The (112̄0) face of N4 Ti2 V1 Zr1 in R3̄m (4.5 Å thick layer) was studied in r2SCAN, where its average nearest-neighbor distance equals 2.048 Å, its slab thickness between the outermost nuclei equals 3.102 Å and its minimum interatomic distance equals 1.942 Å. The (110) surface of Ti3CuZn2 in P4/mmm (5.9 Å film) was studied in r2SCAN, where its calculated band gap Eg equals 0.00 eV. The (100) face of Lu1 O3 V1 in Pnma (8.3 Å thick layer) was studied in HSE06, where its calculated band gap Eg equals 2.51 eV. Within OFR2, the (11-20) surface of Cu4Al3 in R3m (4.1 Å film) (remark: doubtful) is found to have a DOS within ~0.2 eV of EF of 0.374 states/eV per atom. Within r2SCAN, the (001) surface of NiPt in I41/amd (7.6 Å film) (remark: doubtful) is found to have a work function φ of 5.30 eV. NaGaTe2 in I-42d was studied in MACE-MPA-0 (machine-learned potential), where its formation energy from the elements equals -0.62 eV/atom. Within HSE06, the (001) surface of Lu2Te3 in Fddd (12.6 Å film) is found to have a calculated band gap Eg of 1.83 eV. Neutral Ag on the Cu site (12-fold site) in Ag1 Cu5 P1 in P4/mmm (vs. pure elements, 28 atoms/cell) was studied in HSE06 (remark: doubtful: it includes the strain energy of another functional's geometry), where its formation enthalpy equals 0.22 eV. Within HISS, the (110) face of Cr1 Mo4 in I4/m (4.9 Å thick layer) is found to have a work function φ of 4.32 eV. Neutral La on the Mg site in In1 La1 Mg1 Sr1 in F4̄3m (vs. pure elements, 32 atoms/cell) was studied in r2SCAN, where its formation enthalpy equals 0.85 eV. Pd1 Ta8 in I4/mmm was studied in HSE06, where its volume equals 17.7 Å³/atom. ZrNbSn2Te7Se in Pm was studied in rev-vdW-DF2, where its calculated band gap Eg equals 0.00 eV. The (10-11) surface of Rh2AgSn4 in R-3m (3.6 Å film) was studied in r2SCAN, where its average nearest-neighbor distance equals 2.592 Å, its slab thickness between the outermost nuclei equals 1.890 Å and its minimum interatomic distance equals 2.542 Å. Within HSE12s, a neutral Sb vacancy (4-fold site) in Ca3Ni2Zn2Sb4 in P-3m1 (33-atom cell) is found to have a DOS within ~0.4 eV of EF of 0.318 states/eV per atom. The (11-20) surface of Be2Hf in P6/mmm (7.5 Å film) was studied in r2SCAN, where its surface formation energy equals 2.75 J m⁻². Within optPBE-vdW, an atomically thin sheet of Cu2 Mo1 Se4 in I4̄2m (thickness of 4 layers) is found to have a conduction band minimum below the vacuum level of 4.49 eV. Within HSE06, Al4 As5 In4 Sb3 in Cm is found to have a calculated widest gap in the density of states around EF of 0.728 eV and a calculated highest occupied to lowest unoccupied eigenvalue gap of 0.728 eV. The (010) surface of Co6Al5Ge in Cmmm (12.0 Å film) was studied in PBEsol, where its surface formation energy equals 2.12 J m⁻². Within rev-vdW-DF2, Nb1 Ru1 Ta2 in Fm3̄m is found to have a DOS within ~0.4 eV of EF of 0.652 states/eV per atom. Within HSE06, a neutral Cu self-interstitial in Be1 Cl4 Cu2 in I4̄2m (vs. pure elements, 35 atoms/cell) (remark: doubtful: it includes the strain energy of another functional's geometry) is found to have a formation enthalpy of 2.85 eV. Within PBEsol, a neutral Ni vacancy in orthorhombic MnNiGe in Pnma (24-atom cell, from the pure elements) is found to have a formation enthalpy of 1.13 eV. C8 Hf5 Ti3 in C2/m was studied in PBEsol, where its volume equals 12.1 Å³/atom. Within LAK, Ir1 K1 Se2 in R3̄m (remark: doubtful) is found to have an electron effective mass m* of 0.35 m0. Cd3 S1 Se1 Te1 in Cc was studied in r2SCAN, where its formation energy from the elements equals -0.70 eV/atom. Within HSE06, a neutral Pd-site vacancy in Pd1 Pt1 Sc2 in P4/mmm (vs. pure elements, 32 atoms/cell) (remark: doubtful: it includes the strain energy of another functional's geometry) is found to have a formation enthalpy of 2.04 eV. Within PBEsol, the (100) face of Pb1 Sn2 Te3 in Immm (11.2 Å thick layer) (remark: doubtful) is found to have a work function φ of 4.31 eV. Substitutional Mn on the Sc site in Al2 Sc1 Si2 in P3̄m1 (doped with 7.14% manganese) was studied in PBEsol, where its length of lattice vector a equals 4.106 Å, its c-axis length equals 6.169 Å, its average distance from the dopant site to its 6 nearest neighbors equals 2.693 Å and its per-atom volume change ΔV/V0 equals -0.535 %. Within PBEsol, substitutional Cd on the Zn site in Au3 Zn1 in P6̄m2 (1-in-9 replacement) (remark: doubtful) is found to have a DOS within ~0.4 eV of EF of 0.387 states/eV per atom. FeC₆N₆H₈O₂ in C2/m was studied in HSE06 (remark: doubtful), where its calculated widest gap in the density of states around EF equals 3.252 eV. Within LDA, substitutional P on the O site (site 1 of 3) in theta-Al₂O₃ (1-in-36 replacement) is found to have a calculated widest gap in the density of states around EF of 2.665 eV and a calculated highest occupied to lowest unoccupied eigenvalue gap of 0.290 eV. Experimentally, undoped Al2O3 (θ, C2/m) has a band gap of 7.4 eV. Within PET-MAD-S 1.6 (machine-learned potential), ScCuAg4 in R3m is found to have a volume of 17.4 Å³/atom. Neutral Cr on the In site (6-fold site) in Cr1 In2 Se4 in Imma (vs. pure elements, 28 atoms/cell) was studied in r2SCAN, where its formation enthalpy equals -0.45 eV.